DFT results

HSE06 predicts that YZr4O3N3I4 in Pmm2, no. 25 has a computed band gap of 1.77 eV.
r2SCAN+rVV10 gives PdCrSe3 in P2/m, no. 10 a max. atomic moment of 2.97 μ_B, a μ_0M of 0.34 T, an absolute spin polarisation at the Fermi level of 71 % and an energy change from FM to the most stable non-FM ordering of 5 meV per magnetic atom.
HSE06 gives InP a computed E_g (direct) of 1.42 eV. In the lab, InP (F-43m) shows a band gap of 1.35 eV (cubic (-43m)).
r2SCAN gives BaSrHf2N4 in Pbca, no. 61 an average volume per atom of 18.5 Å³ per atom.